DFT results

- Si(001)/nitrided SiO2/HfO2 stack, O atom (bonded to 1 Si at 1.62 Å and 1 Hf at 1.97 Å with an angle of 129°; 1.0 Å into the amorphous HfO2 from the SiO2/HfO2 interface nearest the channel's lower face) in a stack: HSE06 (remark: one small model of the interface) q_IAO(O) in the ground state -0.86 e
- SiO2 on a 4H-SiC(1-100) substrate, O atom (bonded to 1 H at 1.04 Å, 1 C at 1.53 Å and 1 Si at 1.79 Å; bonded to the added H; 0.3 Å into the amorphous SiO2 from the interface) at interstitial H (charge +1; 0.5 Å into the amorphous SiO2 from the interface) in a stack: HSE06 (remark: one small model of the interface) q_IAO(O) in the ground state -0.52 e
- nitrided Si(110)/SiO2 stack, O atom (bonded to 2 Si at 1.62 Å with an angle of 152°; 5.4 Å into the amorphous SiO2 from the interface) in a stack: HSE06 (remark: one small model of the interface) q_IAO(O) in the ground state -0.91 e
- monoclinic HfO2(001) on amorphous SiO2, O atom (bonded to 1 Si at 1.69 Å and 2 Hf at 2.12 Å; 2.8 Å from the defect's centre; 0.1 Å into the monoclinic HfO2 from the interface) at interstitial H (charge -1; 2.3 Å into the amorphous SiO2 from the interface) in a stack: HSE06 (remark: one small model of the interface; includes a wider rearrangement of the stack; atoms move off their sites) q_IAO(O) in the ground state -0.83 e